Calculations on Ni2SSe2 (space group R-3m) (at 1.5 GPa) with v2-sregTM yield a density of states within about 0.2 eV of the Fermi level of 0.627 states/eV per atom.
Calculations on Ta2MoO6 (space group No. 162) with HSE yield a density of states within about 0.2 eV of the Fermi level of 0.205 states/eV per atom, a spin polarisation near the Fermi level of 87.70 % and a largest spin moment on one atom of 2.204 μB.
Calculations on Au2Pd4Sn3 (space group P-1) with GGA-PBEsol yield a density of states within about 0.2 eV of the Fermi level of 0.422 states/eV per atom.
Calculations on NiAg6 (space group No. 166) with SCAN+rVV10 yield a density of states within about 0.2 eV of the Fermi level of 0.371 states/eV per atom.
With mBEEF, we obtain for MoCo4Ga3 (space group I4/mmm) a density of states within about 0.2 eV of the Fermi level of 0.359 states/eV per atom, a spin polarisation near the Fermi level of 51.44 % and a largest spin moment on one atom of 0.927 μB.
Calculations on VRuCoNi (space group No. 47) with LDA yield a density of states within about 0.2 eV of the Fermi level of 1.000 states/eV per atom, a mean Fermi velocity of 2.718 10⁵ m/s, a spin polarisation near the Fermi level of 2.32 % and a largest spin moment on one atom of 0.114 μB.
Calculations on CaCoIn2 (space group No. 63) with optPBE-vdW yield a density of states within about 0.2 eV of the Fermi level of 0.824 states/eV per atom.
With GW (G0W0@PBEsol), we obtain for rock-salt ScSe (space group No. 225) (biaxial ε∥ = -4.5%, (111) plane) a density of states within about 0.2 eV of the Fermi level of 0.502 states/eV per atom and a mean Fermi velocity of 7.136 10⁵ m/s.
With vdW-DF2, we obtain for bcc Sn (space group No. 229) (at 1.5 GPa) a density of states within about 0.2 eV of the Fermi level of 0.690 states/eV per atom and a mean Fermi velocity of 12.02 10⁵ m/s.
Calculations on Fe3Pt4Cu (space group No. 123) with HSE03 yield a density of states within about 0.2 eV of the Fermi level of 0.460 states/eV per atom, a spin polarisation near the Fermi level of -48.46 % and a largest spin moment on one atom of 3.536 μB.
Calculations on Ag2Cu4Ir (space group Imm2) with SOGGA yield a density of states within about 0.2 eV of the Fermi level of 0.563 states/eV per atom.
Calculations on Ru2FeAl (space group Fm-3m) with TM (remark: not the ground state) yield a density of states within about 0.2 eV of the Fermi level of 0.654 states/eV per atom, a mean Fermi velocity of 3.224 10⁵ m/s, a spin polarisation near the Fermi level of 72.66 % and a largest spin moment on one atom of 2.675 μB.
With GGA-PBEsol, we obtain for RhCo3Ag3Cu (space group No. 115) (biaxial ε∥ = -2.25%, (110) plane) a density of states within about 0.2 eV of the Fermi level of 1.081 states/eV per atom, a spin polarisation near the Fermi level of -69.10 %, a largest spin moment on one atom of 1.753 μB and a mean in-plane stress, positive in tension of -6.015 GPa.
With HSE, we obtain for FeCo2PtN (space group No. 123) (biaxial ε∥ = +2%, (001) plane) a density of states within about 0.2 eV of the Fermi level of 0.186 states/eV per atom, a spin polarisation near the Fermi level of -52.99 % and a largest spin moment on one atom of 3.272 μB.
Calculations on Cu7Cd (space group No. 225) (+1.5% uniaxial deformation along [001], cell otherwise fixed) with vdW-DF-cx yield a density of states within about 0.2 eV of the Fermi level of 0.316 states/eV per atom.
Calculations on TiMnFe4 (space group No. 216) (+3.38% shear deformation between [001] and [110]) with MS0 (remark: doubtful) yield a density of states within about 0.2 eV of the Fermi level of 0.533 states/eV per atom, a spin polarisation near the Fermi level of 10.20 % and a largest spin moment on one atom of 3.611 μB.